transition-state theory on HSE06-D3(BJ)//r2SCAN+rVV10 run on beta-Si₃N₄ (0001) with 6.0 OH and 6.0 NH groups per nm², H2 adsorbed on a full inhibitor layer of (dimethylamino)trimethylsilane (bound by SiMe3(NMe2) + H* → SiC3H9* + C2H7N; 2.0 per nm²), A = 1.50 nm², P = 10 Pa (remark: r2SCAN+rVV10 missed its lab check on layers' densities and losses; the slab has a lower form) finished: common logarithm of the fraction of sites occupied by the intact molecule at equilibrium at 250 °C, disregarding reactions = -6.8
transition-state theory on rev-vdW-DF2//r2SCAN+rVV10 run on bare Cu(111), tetrakis(dimethylamido)hafnium adsorbed on a full inhibitor layer of iodoethane (bound by EtI → C2H5* + I*; 2.7 per nm²), 1.48 nm² cell, gas at 10 Pa (remark: not checked against measurements; with estimated vibrations) finished: common logarithm of the fraction of sites occupied by the intact molecule at equilibrium at 250 °C, disregarding reactions = -10.0
transition-state theory on optB88-vdW//r2SCAN+rVV10 run on amorphous SiO₂ surface bearing 4.1 OH groups per nm², tricarbonyl(cycloheptatriene)molybdenum adsorbed on a full inhibitor layer of acetic acid (bound by AcOH + OH* → C2H3O2* + H2O; 3.4 per nm²), A = 1.45 nm², P = 10 Pa (remark: not checked against measurements; one patch of a glass that a learned potential made; the slab has a lower form; with estimated vibrations) finished: common logarithm of the fraction of sites occupied by the intact molecule at equilibrium at 250 °C, disregarding reactions = -5.7
transition-state theory on r2SCAN+rVV10 run on bare Ru(0001) surface, methoxo(methyl)bis(methylcyclopentadienyl)hafnium adsorbed on a full inhibitor layer of pyridine (bound by pyridine → pyridine*; 2.5 per nm²), less one molecule per cell,, A = 1.57 nm², P = 10 Pa (remark: not checked against measurements; with estimated vibrations) finished: common logarithm of the fraction of sites occupied by the intact molecule at equilibrium at 250 °C, disregarding reactions = -1.3